{"compound": "CaIrZnSn", "space_group": "Cmc21", "method": "DFT-r2SCAN", "450 nm reflectance [%]": 46, "550 nm reflectance [%]": 48, "633 nm reflectance [%]": 58, "650 nm reflectance [%]": 60}
{"compound": "V3Fe5", "space_group": "Im-3m", "method": "DFT-r2SCAN", "450 nm reflectance [%]": 52, "550 nm reflectance [%]": 51, "633 nm reflectance [%]": 52, "650 nm reflectance [%]": 53}
{"compound": "VRu2Rh8", "space_group": "C2/m", "method": "DFT-r2SCAN", "450 nm reflectance [%]": 78, "550 nm reflectance [%]": 79, "633 nm reflectance [%]": 79, "650 nm reflectance [%]": 79}
{"compound": "CuGeP2", "space_group": "I-42d", "method": "DFT-r2SCAN", "450 nm reflectance [%]": 30, "550 nm reflectance [%]": 18, "633 nm reflectance [%]": 19, "650 nm reflectance [%]": 27}
{"compound": "La4GeSbS2", "space_group": "P2/m", "method": "r2SCAN+rVV10", "450 nm reflectance [%]": 33, "550 nm reflectance [%]": 30, "633 nm reflectance [%]": 29, "650 nm reflectance [%]": 29}
{"compound": "Ni2Cu3", "space_group": "R-3m", "method": "DFT-r2SCAN", "450 nm reflectance [%]": 58, "550 nm reflectance [%]": 63, "633 nm reflectance [%]": 67, "650 nm reflectance [%]": 67}
{"compound": "SrPd2SbAs", "space_group": "P4/nmm", "method": "DFT-r2SCAN", "450 nm reflectance [%]": 29, "550 nm reflectance [%]": 58, "633 nm reflectance [%]": 64, "650 nm reflectance [%]": 66}
{"compound": "Ca2Pt3Ge4", "space_group": "Cmce", "method": "DFT-r2SCAN", "450 nm reflectance [%]": 50, "550 nm reflectance [%]": 56, "633 nm reflectance [%]": 58, "650 nm reflectance [%]": 58}
{"compound": "Sc2MgGa", "space_group": "Fm-3m", "method": "DFT-r2SCAN", "450 nm reflectance [%]": 49, "550 nm reflectance [%]": 50, "633 nm reflectance [%]": 60, "650 nm reflectance [%]": 60}
{"compound": "Sr2Pd2In", "space_group": "C2/c", "method": "DFT-r2SCAN", "450 nm reflectance [%]": 47, "550 nm reflectance [%]": 59, "633 nm reflectance [%]": 61, "650 nm reflectance [%]": 61}
{"compound": "ZnIn4Ga5", "space_group": "C2", "method": "DFT-r2SCAN", "450 nm reflectance [%]": 87, "550 nm reflectance [%]": 87, "633 nm reflectance [%]": 87, "650 nm reflectance [%]": 87}
{"compound": "Au2Zn3", "space_group": "Cmcm", "method": "DFT-r2SCAN", "450 nm reflectance [%]": 66, "550 nm reflectance [%]": 68, "633 nm reflectance [%]": 75, "650 nm reflectance [%]": 75}
{"compound": "Ba3Si2N2", "space_group": "P21/m", "method": "r2SCAN+rVV10", "450 nm reflectance [%]": 31, "550 nm reflectance [%]": 30, "633 nm reflectance [%]": 30, "650 nm reflectance [%]": 31}
{"compound": "BaCaMgSn2", "space_group": "I-4m2", "method": "DFT-r2SCAN", "450 nm reflectance [%]": 44, "550 nm reflectance [%]": 47, "633 nm reflectance [%]": 44, "650 nm reflectance [%]": 44}
{"compound": "Au2Al", "space_group": "Cmc21", "method": "DFT-r2SCAN", "450 nm reflectance [%]": 72, "550 nm reflectance [%]": 74, "633 nm reflectance [%]": 73, "650 nm reflectance [%]": 72}
{"compound": "CaCu4As2", "space_group": "R-3m", "method": "DFT-r2SCAN", "450 nm reflectance [%]": 43, "550 nm reflectance [%]": 50, "633 nm reflectance [%]": 50, "650 nm reflectance [%]": 50}